Computed values

With r2SCAN+rVV10, we obtain for polar orthorhombic (Pca21) HfO2 with Sr on 3.12% of the cation sites, compensating vacancies on 1.56% of the O sites and uncompensated vacancies on 1.56% of the O sites (stress-free, one quasi-random Hf31SrO62 cell, single domain, axis 1 the long one and 3 along the polarization as counted from fluorite) (remark: not checked against measurements) a piezoelectric coefficient d33 of -2.5 pm/V, a piezoelectric coefficient d31 of -1.9 pm/V, a piezoelectric coefficient d32 of -2.2 pm/V, a piezoelectric coefficient d15 of -2.2 pm/V, a piezoelectric coefficient d24 of 6.3 pm/V and an effective thin-film piezoelectric constant d33,f, clamped in plane, along c of -3.86 pm/V.
With PBEsol, we obtain for La- and V-codoped o-HfO2 (Pca2₁), La at 3.12% and V at 3.12% of the cation sublattice (zero stress, single Hf30LaVO64 SQS, single domain, axis 1 ∥ long axis, axis 3 ∥ P (fluorite reference)) (remark: not checked against measurements) a piezoelectric coefficient d33 of -2.3 pm/V, a piezoelectric coefficient d31 of -7.6 pm/V, a piezoelectric coefficient d32 of -1.9 pm/V, a piezoelectric coefficient d15 of -5.4 pm/V, a piezoelectric coefficient d24 of 8.5 pm/V and an effective thin-film piezoelectric constant d33,f, clamped in plane, along c of -4.76 pm/V.
With HSE06, we obtain for Mg- and W-codoped o-HfO2 (Pca2₁), Mg at 3.12% and W at 3.12% of the cation sublattice (zero stress, single Hf30MgWO64 SQS, single domain, axis 1 ∥ long axis, axis 3 ∥ P (fluorite reference)) (remark: not checked against measurements) a piezoelectric coefficient d33 of -1.7 pm/V, a piezoelectric coefficient d31 of -6.4 pm/V, a piezoelectric coefficient d32 of -1.3 pm/V, a piezoelectric coefficient d15 of -4.8 pm/V, a piezoelectric coefficient d24 of 5.5 pm/V and an effective thin-film piezoelectric constant d33,f, clamped in plane, along c of -3.55 pm/V.
With LDA, we obtain for polar orthorhombic (Pca21) Hf0.25Zr0.75O2 with Y on 6.25% of the cation sites and compensating vacancies on 1.56% of the O sites (stress-free, one quasi-random Zr23Hf7Y2O63 cell, single domain, axis 1 the long one and 3 along the polarization as counted from fluorite) (remark: not checked against measurements) a piezoelectric coefficient d33 of -3.3 pm/V, a piezoelectric coefficient d31 of 0.3 pm/V, a piezoelectric coefficient d32 of -3.0 pm/V, a piezoelectric coefficient d15 of -1.1 pm/V, a piezoelectric coefficient d24 of 8.9 pm/V and an effective thin-film piezoelectric constant d33,f, clamped in plane, along c of -4.24 pm/V.